First-principles data

crystal	space group	experiment	method	net magnetic moment μ [μB/atom]
Mn5Ge3	P63/mcm	saturation moment per atom 1.56 μB (D8_8, 0 K)	r2SCAN	1.9
K2Ti6O12Se	C2/m	-	r²SCAN+rVV10	0.0